DFT results

Al2B2P3As (space group No. 156), sheared by +3% between the [0001] and [11-20] axes by r2SCAN meta-GGA (remark: without LO-TO splitting) -> highest-frequency Γ mode without LO–TO splitting 730 cm⁻¹
RhCu3 (space group Pmmm) by PET-OMat-S (machine-learned potential) (remark: without LO-TO splitting) -> highest-frequency Γ mode without LO–TO splitting 246 cm⁻¹
LaAgPb (space group P63mc) by DFT (PBEsol) (remark: without LO-TO splitting) -> highest-frequency Γ mode without LO–TO splitting 139 cm⁻¹
Sr2HgO3 (space group No. 166) by DFT (PBEsol) (remark: without LO-TO splitting) -> highest-frequency Γ mode without LO–TO splitting 666 cm⁻¹
Ca6SeS5 (space group No. 189) by DFT (PBEsol) (remark: without LO-TO splitting) -> highest-frequency Γ mode without LO–TO splitting 304 cm⁻¹
Ba4CuPdO6 (space group C2/m) by PET-OMat-S (machine-learned potential) (remark: without LO-TO splitting) -> highest-frequency Γ mode without LO–TO splitting 454 cm⁻¹
Ti3Co2Ga (space group No. 123) by r2SCAN meta-GGA (remark: without LO-TO splitting) -> highest-frequency Γ mode without LO–TO splitting 294 cm⁻¹
Tl2Ga3P3S3 (space group No. 6), with the lattice vectors of Tl2In3P3S3 by r2SCAN meta-GGA (remark: without LO-TO splitting) -> highest-frequency Γ mode without LO–TO splitting 360 cm⁻¹
Mg2Cd2HgSeTe4 (space group No. 8), (010) plane strained biaxially by -3%, remaining dimensions unchanged by DFT (PBEsol) (remark: without LO-TO splitting) -> highest-frequency Γ mode without LO–TO splitting 307 cm⁻¹
Mg3ZnO4 (space group P4/mmm) by DFT (PBEsol) (remark: without LO-TO splitting) -> highest-frequency Γ mode without LO–TO splitting 598 cm⁻¹
BeCd2HgSe4 (space group Pmm2) by DFT (PBEsol) (remark: without LO-TO splitting) -> highest-frequency Γ mode without LO–TO splitting 471 cm⁻¹
BaSrF2 (space group R-3m) by PET-MAD-S 1.6 (machine-learned potential) (remark: without LO-TO splitting) -> highest-frequency Γ mode without LO–TO splitting 282 cm⁻¹